* ordered GaSe₀.₅S₀.₅ in Cm, no. 8: LDA energy of mixing from GaSe and GaS in the R3m structure 4.106 meV/atom
* wolframite-type FeVO4 in P2/c, (001) surface, 7.1 Å film: HSE06 (remark: not the ground state) theoretical band gap 2.25 eV; vs expt.: bulk FeVO4 (P-1): optical gap = 2.1 eV
* (110)-oriented HfPdAgIn surface in F-43m, no. 216, 7.0 Å film: MGGAC work function 4.44 eV
* barium copper tin selenide in Ama2, no. 40, vanadium replacing Sn, 1 in 4: vdW-DF2 (remark: doubtful: it includes the strain energy of another functional's geometry) substitution energy -0.81 eV
* Cs₂PtF₄Cl₂ in I4/mmm, no. 139, K_Cs, 1 in 8: MACE-MPA-0+D3(BJ) (machine-learned potential) substitution energy 0.26 eV
* ordered In₀.₅Ga₀.₅Se₀.₈₇₅Te₀.₁₂₅ in P1, no. 1, v_Ga⁰ (site 2 of 4), 32-atom cell, from the pure elements: LDA (remark: doubtful: it includes the strain energy of another functional's geometry) defect formation energy 2.23 eV
* Sc₄AuAg₂In in R-3m, no. 166, v_Au⁰, 32-atom cell, from the pure elements: mBEEF (remark: doubtful: it includes the strain energy of another functional's geometry) defect formation energy 3.00 eV
* HfTa₃N₆ in P2₁/m, no. 11, v_N⁰ (site 5 of 6), 40-atom cell, from the pure elements: PBEsol defect formation energy 2.67 eV
* Sr2Cu4GeP3 in P-4m2, neutral Cu vacancy (site 2 of 3), 40-atom cell: HSEsol density of states within about 0.4 eV of the Fermi level 0.265 states/eV per atom
* (110)-oriented IrNiCu₂ surface in P4mm, no. 99, 3.7 Å film: PBEsol+SOC theoretical band gap 0.00 eV
* (010)-oriented Mn₂Al₃Si₂ surface in Cm, no. 8, 4.5 Å film: r2SCAN (remark: doubtful: the cell isn't fully relaxed) surface energy 1.53 J/m2
* (10-10)-oriented NaClF₂ surface in R-3m, no. 166, 8.6 Å film: PBEsol electron affinity 4.91 eV
* MoCo₃Si₅ in I-4m2, no. 119, Ni_Co (next to 8 Si), 1 in 12: PBEsol density of states within about 0.4 eV of the Fermi level 0.274 states/eV per atom
* HfTaSi in I4/mmm, (001) surface, 14.5 Å film: HSEsol (remark: doubtful: it includes the strain energy of another functional's geometry) surface energy 2.19 J/m2
* InGaAl2N4 in P-42c: r2SCAN+D3(BJ) theoretical widest gap near the Fermi level 2.607 eV, theoretical gap between filled and empty levels 2.607 eV
* PbBi₃Fe₃TiO₁₂ in P1, no. 1, v_O⁰ (site 11 of 12), 40-atom cell: r2SCAN (remark: not the ground state) net spin moment of the cell 28 μB, largest spin moment on one atom 3.857 μB